Calculated properties

PBEsol predicts that wolframite InTaO4 [P2/c] (-3% uniaxial strain along [100], other dimensions held) has a lowest optical phonon at the zone centre (negative if imaginary) of 108.7 cm⁻¹, a mean electronic relative permittivity of 4.905 and a long-wavelength refractive index (mean over directions) of 2.215.
r2SCAN+D3(BJ) gives C3H5N5 [P21/c] a lowest optical phonon at the zone centre (negative if imaginary) of 28.32 cm⁻¹.